{"compound": "ScZrN", "space_group": "P-6m2", "method": "TPSS", "theoretical band gap [eV]": 0.0}
{"compound": "C2GeSi5", "space_group": "Amm2, no. 38", "method": "DFT (PBEsol)", "density of states within about 0.2 eV of the Fermi level [states/eV per atom]": 0.146}
{"compound": "L12 Ni3Sn", "space_group": "Pm-3m", "system": "+3% biaxial strain in the (001) plane", "method": "r2SCAN meta-GGA", "remark": "without LO-TO splitting", "highest zone-center phonon frequency [cm⁻¹]": 253}
{"compound": "rock-salt ScS", "space_group": "Fm-3m", "system": "-2.25% uniaxial strain along [001], other dimensions held", "method": "optB86b-vdW", "density of states within about 0.2 eV of the Fermi level [states/eV per atom]": 0.512, "mean Fermi velocity [10⁵ m/s]": 7.383, "energy relative to the unstrained cell [meV/atom]": 8.479, "uniaxial stress, positive in tension [GPa]": -6.946}
{"compound": "Ti2Pd2InGa", "space_group": "P-6m2", "method": "HSE06 hybrid DFT", "density of states within about 0.2 eV of the Fermi level [states/eV per atom]": 0.569}
{"compound": "AuCuLiPSe4", "space_group": "I-4, no. 82", "method": "DFT (PBEsol)", "mean electron effective mass [electron masses]": 0.09}
{"compound": "Cu2HgSSe3Si", "space_group": "Cm, no. 8", "method": "HSE06 hybrid DFT", "hole mass (harmonic mean over directions) [m_e]": 0.331}
{"compound": "IrRbS2", "space_group": "R-3m, no. 166", "system": "constrained to the KIrS2 lattice", "method": "DFT (PBEsol)", "theoretical band gap [eV]": 1.2}
{"compound": "Ba2O6SeZn", "space_group": "Fm-3m, no. 225", "method": "r2SCAN+D3(BJ)", "volume [Å³ per atom]": 13}
{"compound": "Cu2MnSSe3Sn", "space_group": "Cm, no. 8", "method": "DFT (PBEsol)", "formation energy [eV per atom]": -0.3}
{"compound": "At4AuIn", "space_group": "I-4, no. 82", "method": "r2SCAN meta-GGA", "formation energy [eV per atom]": -0.6}
{"compound": "FrKI2", "space_group": "R-3m", "system": "-1.5% biaxial strain in the (0001) plane", "method": "vdW-DF-cx", "theoretical smallest direct gap [eV]": 3.737}
{"compound": "AlZn3", "space_group": "P-6m2, no. 187", "method": "HSE06 hybrid DFT", "remark": "doubtful", "mean Fermi velocity [10⁵ m/s]": 11.21}
{"compound": "kesterite Cu2SiTe4Zn", "method": "DFT (PBEsol)", "formation energy [eV per atom]": -0.1}
{"compound": "AlCdF6", "space_group": "R-3, no. 148", "method": "DFT-LDA", "remark": "doubtful: it includes the strain energy of another functional's geometry", "formation energy [eV per atom]": -2.7}
{"compound": "Cu2SbSn", "space_group": "R3m, no. 160", "method": "MACE-MPA-0 (machine-learned potential)", "lowest optical phonon at the zone centre (negative if imaginary) [cm⁻¹]": 74.64}